At the r2SCAN+rVV10 level, the monoclinic P4O6Se (1 0 0) surface (P2_1/c) shows an E_surf of 0.15 J/m^2.
At the r2SCAN meta-GGA level, rhombohedral InTlS2 (R-3m) (remark: without LO-TO splitting) shows an ω_max(Γ) of 279 cm⁻¹.
At the r2SCAN, harmonic level, D022 HfAl3 (I4/mmm) shows a lowest zone-center optical phonon frequency from r2SCAN (imaginary modes shown as negative) of 135 cm⁻¹, a r2SCAN maximum zone-center phonon frequency without the nonanalytic correction of 338 cm⁻¹, a r2SCAN minimum phonon frequency ω_min over cell-doubling modes (< 0 if imaginary) of 101 cm⁻¹, a softest unstable phonon frequency calculated with the r2SCAN functional (negative, or 0 if there is none) of 0 cm⁻¹, a maximum phonon frequency (r2SCAN) of 352 cm⁻¹ and an average phonon frequency ⟨ω⟩ calculated with r2SCAN of 227 cm⁻¹.
According to evGW0 from r2SCAN, orthorhombic BeB2ON2 (Cmc2_1) has an Eg^dir (evGW₀) of 8.88 eV.
At the r2SCAN meta-GGA level, rhombohedral InLuSe2 (R-3m) shows a theoretical Eg^dir of 1.91 eV.
At the r2SCAN, of the electrons alone, at long wavelengths level, rucklidgeite (Bi2PbTe4) (R-3m) shows a birefringence Δn of 0.648 and a refractive index of 4.963.
At the r2SCAN meta-GGA level, Ba4Si4C3 (P21) shows a net magnetization of 0.00 μB/atom.
At the a symmetry test for piezoelectricity level, AlN (Fm-3m) shows a maximum energy harvesting figure of merit e31,f²/ε of 0.0 GPa, a dh of 0.0 pC/N, a maximum shear piezoelectric coefficient of 0.0 pC/N and a k²_max (thickness-shear mode) of 0.0 %.
At the r2SCAN+rVV10 level, rhombohedral Ga2SrGe2As2 (R-3m) shows an average volume per atom of 23.6 A^3/atom.
At the r2SCAN meta-GGA level, orthorhombic V3BiO9 (C222_1) shows a ΔHf of -2.27 eV atom⁻¹.
At the r2SCAN+rVV10 level, rhombohedral ClO3F (R3m) shows a ΔHf of -0.19 eV atom⁻¹.
At the DFT (PBEsol) level, hexagonal Zr3B4S (P6_3/mmc) shows a ρph(300 K) along the most conductive axis of 7.82 μΩ-cm, a resistivity anisotropy ρ_max/ρ_min of 1.84, a ρph(77 K) from Ziman's resistivity formula of 0.56 μΩ-cm, a phonon-limited TCR at 300 K of 0.471 % per K, a Drude transport lifetime τtr at T = 300 K of 44.5 fs and a plasma frequency (PBEsol) of 3.45 eV.
According to r2SCAN+rVV10, the orthorhombic Ag2SiS3 (0 1 0) surface (Imm2) has an E_surf of 0.37 J/m^2.
At the r2SCAN meta-GGA level, cubic IrMgSrBaO6 (F-43m) shows a density ρ of 7.01 g/cm3, an energy relative to competing phases of 7 meV atom⁻¹ and a cohesive energy Ec of 5.28 eV atom⁻¹.
At the r2SCAN meta-GGA level, the cubic Hg3Ag (1 1 0) surface (Pm-3m) shows an E_surf of 0.24 J/m^2.
At the r2SCAN+U level, rhombohedral Co2O3 (R-3c) shows a ΔHf of -1.18 eV atom⁻¹.